Simulation summary

We ran PBE+D3(BJ) on Ga3Al3Sb5P (space group Cm, #8) (remark: doubtful: it includes the strain energy of another functional's geometry) and found that its ΔE_mix vs. Cm GaAlP2 and Cm GaAlSb2 is 37.24 meV atom⁻¹.